At the r²SCAN+rVV10 level, the etch step (*CH2)2(*O)SiF + HF(g) + H2O(g) → (*CH2)2SiF2 + *OH + H2O(g) (HF breaking the Si-O back bond, with H2O as the proton's relay; CH2 in place of two of the site's O neighbours) on α-cristobalite SiO2(101) surface with 4.9 single silanols/nm² (periodic slab with a lateral area of 1.63 nm²) shows a zero-point correction to the co-adsorption energy of both molecules before reaction of 0.19 eV and a zero-point correction to the reaction energy (from the separated reactants to the separated products) of 0.09 eV.